First-principles data

beryllium cadmium tin phosphide BeCdSn₂P₄ (space group I-4, #82) by HSE => calculated band gap 1.58 eV
calcium platinum lead oxide CaPtPb₂O₆ (space group Cmmm, #65), uniaxially strained by +1.5% along [100] by HSE => calculated band gap 0.00 eV
Ni5Li (space group P4/mmm) by PBEsol+SOC => calculated band gap 0.00 eV
BiSbIn₂O₆ (space group Pmn2₁, #31) by HSE => calculated band gap 3.16 eV
lithium lutetium yttrium selenide Li₂LuYSe₄ (space group P2/m, #10) by HSE => calculated band gap 2.46 eV
Cs3Ag3As2 (space group R-3m), on the lattice of Cs3Ag3P2 by r2SCAN+D3(BJ)-ATM+SOC => calculated band gap 1.63 eV
Fr₄Na₄Te₃Se (space group I4mm, #107), uniaxially strained by +3% along [110] by HISS => calculated band gap 2.68 eV
GaAlB₂Sb₄ (space group Pmm2, #25), +3% isotropic strain within the (001) plane by optPBE-vdW => calculated band gap 0.00 eV
hafnium zirconium titanium oxide HfZr₂TiO₈ (space group I-42m, #121) by HSE => calculated band gap 5.26 eV
SrZrAsPO₈ (space group Cm, #8) by HSE => calculated band gap 5.69 eV
strontium lead tin oxide SrPbSn₂O₆ (space group R3, #146), uniaxially strained by +1.6% along [0001] by HSE => calculated band gap 3.72 eV
Mg4ZnO5 (space group Immm), -3% biaxial strain in the (010) plane by WC => calculated band gap 3.70 eV
lithium magnesium gallium oxide LiMgGaO₃ (space group Imm2, #44), at the lattice parameters of LiMgInO₃ by ωB97X => calculated band gap 9.06 eV
scandium indium sulfide ScInS₂ (space group P6₃/mmc, #194), -1.5% isotropic strain within the (0001) plane by HSE => calculated band gap 0.94 eV
lanthanum hafnium arsenide LaHfAs₂ (space group R-3m, #166) by HSE => calculated band gap 0.00 eV
tin niobium germanide SnNbGe₂ (space group Pmc2₁, #26) by HSE => calculated band gap 0.00 eV
Y-Co-Sn compound YCo₄Sn (space group Cmmm, #65) by HSE => calculated band gap 0.00 eV
Cu₂CdTiS₂Se₂ (space group Fmm2, #42), at the lattice parameters of Cu₂ZnTiS₂Se₂ by r2SCANh => calculated band gap 1.44 eV
In₂Al₅P₃As₄ (space group R3m, #160) by DFT-LDA => calculated band gap 1.26 eV
SiGeO₄ (space group Cc, #9), +0.8% isotropic strain within the (001) plane by r2SCAN-L => calculated band gap 4.85 eV
Al4PAs3 (space group R3m), at 6 GPa by r²SCAN => calculated band gap 1.61 eV
Ga₂AlAsSb₂ (space group I-4m2, #119), uniaxially strained by -2% along [110] by HSE => calculated band gap 0.00 eV
V2Ru (space group C2/m) by HSE => calculated band gap 0.00 eV
barium pernitride (space group I4/mmm, #139), at the lattice parameters of SrN₂ by HSE => calculated band gap 0.00 eV